With HSE06-D3(BJ)//r2SCAN+rVV10 with a ωB97M-V cluster correction, we obtain for the etch step (*Si)SiCl3 + HCl(g) → *SiH + SiCl4(g) (HCl breaking the last Si-Si back bond; once the site has reacted with 2 Cl2; Ge in place of one of the site's Si neighbours) on Si(100)-(2×1), with one Cl on each dimer atom (1.18 nm² cell) (remark: not checked against measurements; includes the strain of a crowded layer) a pre-reaction adsorption energy, negative for a bound state of -0.20 eV.
Calculations on the reaction Ga(C2H5)3(g) → Ga(C2H5)2* + C2H5* (dissociative adsorption; Ga(C2H5)2 goes to the N rest atom and C2H5 to the Al adatom) at an adatom and the nearest rest atom (bare Al and bare N) on clean AlN(000-1) with a 2×2 Al-adatom reconstruction (1.00 nm² cell) with HSE06-D3(BJ)//r2SCAN+rVV10 (remark: not checked against measurements) yield an adsorption energy prior to reaction, negative for binding of -3.39 eV and a reaction energy with the separated reactants as the zero of energy, to the product of -4.36 eV.